crystal  space group  method  cell volume per atom [Å^3/atom]
Sn2GeHfO8  Pmmm  MACE-MPA-0 (machine-learned potential)  12